Computed values

1. bixbyite In2O3, oxygen-site nitrogen adjacent to indium-site silicon, charge +1, spin 1/2, on the In site with 6 O at a mean 2.19 Å, about C1 symmetry, nucleus: In with 5 O at 2.13 to 2.40 Å and 1 N at 2.14 Å, 2.14 Å from the atom with the most spin: r²SCAN on HSE06 geometries (remark: this charge is never the stable one; the isotropic part lacks core polarization) A_iso(¹¹⁵In) -210 MHz, axial hyperfine parameter b for indium-115 (with A∥ = a + 2b) -4.73 MHz